Computed values

Formula  Symmetry  System  Theory  Remark  Energy of formation [eV/atom]  experiment
WCo2Si  Fm-3m  -  DFT-PBEsol  -  -0.09  -
PbSi5C4Ge2  R3, #146  -  DFT (LDA)  -  0.37  -
Bi4S3Te3  P2/m, #10  -  DFT (LDA)  -  -0.29  -
ScInO3  R32, #155  -  optB88-vdW  doubtful: it includes the strain energy of another functional's geometry  -2.79  -
MgLaAlO4  I4mm, #107  -  DFT-PBE  -  -2.47  -
BaPb3Al2Ta2O12  I4mm  -  SevenNet-0 (machine-learned potential)  -  -2.42  -
CaSrZr2O6  P4/mmm, #123  -  MACE-MPA-0 (machine-learned potential)  -  -3.29  -
LaMoN3  P4mm, #99  -  PET-OMat-S (machine-learned potential)  -  -0.99  -
HfMoZr2Te8  -  nanosheet  DFT-r2SCAN  doubtful: it includes the strain energy of another functional's geometry  -0.76  -
Li3Mg5  P3m1, #156  -  WC  doubtful: it includes the strain energy of another functional's geometry  -0.02  -
calcium phosphide  P-3m1, #164  -  DFT-r2SCAN  -  -1.31  Ca3P2 (phase not stated): formation enthalpy -120.5 kcal/mol, or -1.045 eV/atom
ZrTa  R-3m, #166  -  r2SCAN+rVV10  doubtful: it includes the strain energy of another functional's geometry  0.26  -